DFT results

We ran the learned potential PET-OMATPES, at its own relaxed structure and not DFT's on VBrCl (space group Pbcm) and found that its MLIP-relaxed volume is 26.91 Å^3/atom, its formation energy from a machine learning potential at its own optimized geometries is -1.323 eV per atom and its machine-learned force field energy above the hull of competing phases at MLFF-optimised geometries is 169 meV per atom. When Sr₃Ca₂Fe₃O₁₂ (space group R3) is calculated with the learned potential PET-OMATPES, at its own relaxed structure and not DFT's, the MLIP-relaxed volume is 12.63 Å^3/atom, the formation energy from a machine learning potential at its own optimized geometries is -2.339 eV per atom and the machine-learned force field energy above the hull of competing phases at MLFF-optimised geometries is 3 meV per atom. When Rb₃Cu₂Ti₂Cl₁₃ (space group Pmm2) is calculated with the learned potential PET-MAD, at its own relaxed structure and not DFT's, the MLIP-relaxed volume is 25.89 Å^3/atom, the formation energy from a machine learning potential at its own optimized geometries is -1.760 eV per atom and the machine-learned force field energy above the hull of competing phases at MLFF-optimised geometries is 24 meV per atom. We ran the learned potential PET-OMATPES, at its own relaxed structure and not DFT's on CePt₄Be₄ (space group P4/nmm) and found that its MLIP-relaxed volume is 13.85 Å^3/atom, its formation energy from a machine learning potential at its own optimized geometries is -0.868 eV per atom and its machine-learned force field energy above the hull of competing phases at MLFF-optimised geometries is 42 meV per atom.